Simulation summary

r²SCAN+rVV10 gives trigonal Lu4NH4 [P-3m1] a volume of 12.9 Å³/atom.
r²SCAN+D4 predicts that CdGeP2S6 [R3] has a ΔE vs. competing phases of 88 meV atom⁻¹.
r²SCAN predicts that LiNiSb [F-43m] has a ρ_ph(300 K) along the best-conducting direction (r2SCAN) of 8.71 μΩ·cm, a ρ_max/ρ_min over crystal directions in r2SCAN of 1, a phonon-limited resistivity at 77 K from the Ziman formula (r2SCAN) of 1.37 μΩ·cm, a temperature coefficient of resistivity (TCR) due to electron-phonon scattering at 300 K, calculated with r2SCAN of 0.368 % per K, a Drude momentum relaxation time at T = 300 K calculated with r²SCAN of 12.2 fs and an intraband plasma energy at the r2SCAN level of 6.80 eV.
HSE06 predicts that NaCuMnS2 [P3m1] has a calculated energy gap of 2.14 eV.